Computed values

[r²SCAN+D3(BJ)] VMo2TaS8 [Pmm2], neutral vacancy on the Mo sublattice (site 2 of 2), 24-atom cell, from the pure elements (remark: doubtful: the cell, or its vacuum, may be too small for this result): ΔEf = 5.1 eV
[vdW-DF-C09] Hf2TiV2S10 [P-3m1], neutral Ti-on-V antisite, 45-atom cell, from the pure elements (remark: doubtful: it includes the strain energy of another functional's geometry): ΔEf = -1.6 eV